formula	space group	theory	result
Cd2PbCs3Cl9	P-3m1, No. 164	r²SCAN+rVV10	nearest neighbours (Cd–Cl) 2.60 Å; nearest neighbours (Pb–Cl) 2.81 Å; nearest neighbours (Cs–Cl) 3.75 Å
Pd12Ca	P6/mmm, No. 191	r2SCAN	nearest neighbours (Pd–Pd) 2.59 Å; nearest neighbours (Ca–Pd) 3.03 Å
Ir3Bi7O18	Cm, No. 8	r2SCAN	nearest neighbours (Ir–O) 1.85 Å; nearest neighbours (Bi–O) 2.10 Å
Y3O2N	Pnma, No. 62	r2SCAN	nearest neighbours (Y–N) 2.36 Å; nearest neighbours (Y–O) 2.40 Å